Computed values

## OH-terminated SiO2(101) (α-cristobalite, single silanols, 4.9 OH nm⁻²), etch step (*O)3Si(OCH3) + HF(g) → (*O)3SiF + CH3OH(g) (HF replacing OCH3), 1.63 nm² cell
r2SCAN+rVV10 results
remark: charges from the smooth valence density
Bader effective charge of the reacting Si atom at the reaction's saddle point: 3.24 e
Bader effective charge of the reacting O atom at the reaction's saddle point: -1.36 e
Bader effective charge of the reacting F atom at the reaction's saddle point: -0.82 e
Bader effective charge of the reacting H atom at the reaction's saddle point: 0.72 e